Computed values

Calculations on a substitutional S impurity at the O site (site 3 of 3) in WO3 (tungstic oxide) (P212121) (on 1 of 24 sublattice sites) with PBEsol (remark: doubtful) yield an a-axis lattice constant of 5.332 angstrom, a b of 5.446 angstrom, a c lattice constant of 7.581 angstrom and a lattice volume change on a per-atom basis of 0.837 %. Calculations on a substitutional Ge impurity at the As site in Ba4As (Pm-3m) (25% Ge substitution) with SCAN+rVV10 (remark: doubtful) yield a near-Fermi-level density of states (DOS, window half-width ≈ 0.4 eV) of 1.021 states/eV per atom. Calculations on a substitutional Ag impurity at the Rh site in BaRhIrSn2 (P4/nmm) (10% Ag substitution) with OFR2 yield a near-Fermi-level density of states (DOS, window half-width ≈ 0.4 eV) of 0.675 states/eV per atom. With BEEF-vdW, we obtain for neutral N at an interstitial site in ZrIrPt2 (P4/mmm) (32-atom host supercell, chemical potentials taken from the elemental phases) (remark: doubtful: it includes the strain energy of another functional's geometry) a formation energy E_f of 2.46 eV. With HSE06, we obtain for the (100) surface of YSc4AlN6 (C2/m) (9.5 Å film) a valence band maximum below the vacuum level of 3.72 eV. With vdW-DF2, we obtain for a (100)-oriented TlInF3 surface (I4/mmm) (8.6-Å-thick slab) a valence band maximum below the vacuum level of 5.82 eV. Calculations on Li3BiO4 (Fmmm) with r2SCAN yield a median photon energy hν for optical transitions of 6.122 eV. Calculations on a neutral Y vacancy (14-fold site) in Y3Cu2Al (P4/mmm) (24-atom cell, from the pure elements) with r2SCAN yield a formation energy E_f of 1.77 eV. Calculations on the (010) surface of Fe5Si (Cmmm) (17.7 Å film) with PBEsol yield an E_surf of 3.13 J/m^2. With HISS, we obtain for a neutral Se vacancy (site 1 of 2) in In4SbSe3 (I4/mmm) (32-atom cell) a near-Fermi-level density of states (DOS, window half-width ≈ 0.4 eV) of 0.247 states/eV per atom. Calculations on a substitutional Si impurity at the Sb site in TiV5Sb2 (P-4m2) (on 1 of 8 sublattice sites) with r2SCAN yield an energy of substitution of -0.60 eV. With LDA, we obtain for UBiTe (P4/nmm) (remark: doubtful: it includes the strain energy of another functional's geometry) an E_f of -0.25 eV atom⁻¹. With HSE06, we obtain for a substitutional Zr impurity at the Zn site in ilmenite-type zinc metagermanate (on 1 of 8 sublattice sites) (remark: doubtful: it includes the strain energy of another functional's geometry) an energy of substitution of -1.80 eV. Calculations on the (010) surface of Sr2HgAsSb (Cmc21) (16.7 Å film) with HSE06 yield a calculated direct gap Eg,dir of 0.700 eV. Calculations on GdCo2B2C (I4/mmm) with PBEsol yield an a-axis lattice constant of 3.523 angstrom, a c lattice constant of 10.18 angstrom, a crystallographic density Dx of 8.118 g/cm³, a mean nearest-neighbour (NN) spacing of 1.850 angstrom and a min. internuclear distance of 1.507 angstrom. Experimentally, it has a = 3.549, c = 10.491 Å (298 K). Calculations on a (11-20)-oriented TiTa6Nb2 surface (P-3m1) (6.9-Å-thick slab) with HSE06 yield a calculated energy band gap of 0.00 eV.